Computed values

crystal & symmetry & functional & largest longitudinal piezoelectric stress constant [C/m²] & maximum longitudinal piezoelectric strain coefficient [pC/N] & largest shear piezoelectric modulus d [pC/N] & magnitude of the piezoelectric charge constant under hydrostatic pressure [pC/N] & longitudinal g$_{max}$ [mV m/N] & largest squared electromechanical coupling coefficient for thickness vibration [%] \\
\hline
CrTiVSe$_{4}$ & Cm, No. 8 & r2SCAN and PBEsol+U & 0.27 & 2.1 & 3.6 & 3.0 & 13.5 & 0.3 \\
BeSnAsP & Cc, No. 9 & r2SCAN meta-GGA & 0.12 & 0.8 & 1.1 & 0.7 & 7.5 & 0.1 \\
Ag$_{2}$CdGeS$_{4}$ & Pna2$_{1}$, No. 33 & r2SCAN meta-GGA & 0.41 & 9.1 & 15.7 & 1.2 & 102 & 2.0 \\
Ba$_{3}$Sr$_{3}$Sb$_{4}$As$_{2}$ & P$\bar{6}$2m, No. 189 & r2SCAN+rVV10 and r2SCAN & 0.08 & 2.7 & 5.3 & 0.0 & 30.0 & 0.1 \\